{"compound": "Li3In", "space_group": "C2/m", "method": "DFT (PBE)", "volume [Å³/atom]": 18.6}
{"compound": "MnFe2GaO4(OH)4", "space_group": "P21", "method": "a study of an altermagnet's splitting in HSE06 (with r2SCAN's k-mesh correction)", "remark": "from a coarse k-mesh", "mean altermagnetic splitting in HSE06 [eV]": 0.087}